B1 magnesia, Ga substituting for Mg paired with Ga substituting for Mg, charge -1, spin 1/2, about C2h symmetry, nucleus: Mg with 6 O at 2.01 to 2.12 Å, 4.45 Å from the atom with the most spin, mean of 2 alike / r²SCAN on HSE06 geometries (remark: this charge is never the stable one) / C_Q(²⁵Mg) -5.47 MHz / net unpaired spin inside the atomic Voronoi polyhedron 0.004 electrons